Calculated properties

Compound & Symmetry & Functional & Energy of formation [eV per atom] \\
\hline
tetragonal magnesium zinc tin antimonide MgZnSn2Sb4 & I-4, #82 & HSE & -0.16 \\